Computed values

| Compound | Space group | Functional | Remark | Result |
|---|---|---|---|---|
| Ce2 Rb3 S6 U1 | C2/m | r2SCAN+rVV10 shifted to the HSE06 gap | - | theoretical onset above band gap 0.00 eV; onset of direct absorption at 10 per μm 1.39 eV; direct absorption at 589 nm 7.1 per μm; efficiency of an ideal solar cell 0.5 μm thick by direct absorption 32.3 % |
| RbNbTeO6 | Imma | DFT-r2SCAN | - | quadrupole coupling size (Nb) 63.6 MHz; highest NQR line (Nb) 10.4 MHz; field gradient Vzz (Te) 11.0 ×10²¹ V/m²; field gradient's asymmetry (Te) 0.38 |
| MnMoTeO6 | P21212 | r2SCAN+U+rVV10 | - | Neel temperature 14 K; mean field temperature 36 K; Curie Weiss temperature -43 K; magnon bandwidth 3.9 meV; fastest magnon speed 1.5 km/s; slowest magnon speed 0.11 km/s |
| As2 Ni7 V1 | I4/mmm | DFT-r2SCAN | metallic, and in good metals electrons carry most of the heat | bulk over shear modulus 2.73; longitudinal sound speed 5.77 km/s; transverse sound speed 2.86 km/s; mean sound speed 3.21 km/s; Debye temperature 414 K; minimum lattice thermal conductivity 1.2 W/(m K) |
| Au31 Mn9 | P4/m | DFT-r2SCAN | - | states at Fermi level with spin-orbit coupling 0.31 per eV per atom |
| B6 Fe1 O18 Sr6 Y1 | R3̄ | r2SCAN+U | - | mean spins with what they induce (Fe) 5 μB |
| Cu1 K5 O2 S1 | P4/mmm | r2SCAN+rVV10 | - | mean Bader charge (K) 0.79 e; mean Bader charge (Cu) 0.29 e; mean Bader charge (O) -1.34 e; mean Bader charge (S) -1.56 e |
| YHf2Cu4Si4 | Immm | DFT-r2SCAN | - | field gradient Vzz (Y) 1.01 ×10²¹ V/m²; field gradient's asymmetry (Y) 0.52; field gradient Vzz (Hf) 9.03 ×10²¹ V/m²; field gradient's asymmetry (Hf) 0.49; quadrupole coupling size (Hf) 736 MHz; highest NQR line (Hf) 154 MHz |
| KLiSnSe2 | C2/m | r2SCAN+rVV10 shifted to the HSE06 gap | - | refractive index at 589 nm (at 8° from a) 2.47; refractive index at 589 nm (along b) 2.67; refractive index at 589 nm (nearly perpendicular to the ab plane) 2.95 |
| Co3NiP2 | Pmc21 | DFT-r2SCAN | - | resistivity times mean free path along worst axis 78.1 ×10⁻¹⁶ Ω m² |
| Rh3 Ti1 Zn2 | P4/mmm | DFT-r2SCAN | - | permittivity at 633 nm (ε1) 3.2; permittivity at 633 nm (ε2) 19 |
| Cr1 Ga1 Mn1 V1 | F4̄3m | DFT-r2SCAN | - | colour CIELAB (L*) 76; colour CIELAB (a*) 0.00; colour CIELAB (b*) -5; colour CIELAB (C*) 5 |
| Ca4 S1 Se3 | P2/c | r2SCAN+rVV10 | - | field gradient Vzz (S) -0.26 ×10²¹ V/m²; field gradient's asymmetry (S) 0.72; quadrupole coupling size (S) 0.440 MHz; highest NQR line (S) 0.238 MHz |
| Ag2 Sb1 Y5 | I4/mcm | DFT-r2SCAN | - | nearest neighbours (Y–Ag) 3.04 Å; nearest neighbours (Y–Sb) 3.28 Å |
| Ga3 Pt12 V1 | P4/mmm | DFT-r2SCAN | metallic, and in good metals electrons carry most of the heat | bulk over shear modulus 2.88; longitudinal sound speed 4.42 km/s; transverse sound speed 2.15 km/s; mean sound speed 2.42 km/s; Debye temperature 292 K; minimum lattice thermal conductivity 0.80 W/(m K) |
| Cs1 Ir1 O6 Pu1 | C2/m | DFT-r2SCAN | - | states at Fermi level with spin-orbit coupling 0.13 per eV per atom |
| Pt1 Si1 | I4/mcm | DFT-r2SCAN | - | interband ε2 (3 eV) 16; interband ε2 (5 eV) 8.0 |
| O6 P2 Sr1 | P2₁/c | r2SCAN with spin–orbit coupling | - | valence spin splitting 0.00 meV; valence spin splitting coefficient α 0.00 eV Å; conduction spin splitting 0.00 meV; conduction spin splitting coefficient α 0.00 eV Å |
| In1 O12 Ru2 Sr6 | C2/m | DFT-r2SCAN | - | formation energy -2.42 eV/atom |
| Ag3 Ga3 Se8 Si1 | P4̄ | r2SCAN+rVV10 | - | distance to the next valence band 0.11 eV |
| F11 O1 V4 | P1 | r2SCAN+U | - | hole mass (at 4° from a) 8.5 m_e; hole mass (at 5° from the normal to the ac plane) 22 m_e |
| Li3LaI6 | C2 | r2SCAN shifted to the HSE06 gap with spin–orbit coupling | - | onset of direct absorption at 1 per μm 3.96 eV; theoretical onset above band gap 0.27 eV; onset of direct absorption at 10 per μm 4.31 eV; direct absorption at 589 nm 0.00 per μm; efficiency of an ideal solar cell 0.5 μm thick by direct absorption 0.1 % |
| Ga1 La2 Rh3 | R3̄m | DFT-r2SCAN | - | electrons per atom (filled shells, La 5d) 2.2; band centre from the Fermi level (filled shells, La 5d) -2.77 eV; electrons per atom (filled shells, La 4f) 0.2; band centre from the Fermi level (filled shells, La 4f) -2.06 eV; electrons per atom (filled shells, Rh 4d) 8.3; band centre from the Fermi level (filled shells, Rh 4d) -2.48 eV |
| Ag1 Au1 Zn14 | Amm2 | DFT-r2SCAN | - | mean Bader basin volume (Ag) 16.9 Å³; mean Bader basin volume (Au) 20.2 Å³; mean Bader basin volume (Zn) 14.0 Å³ |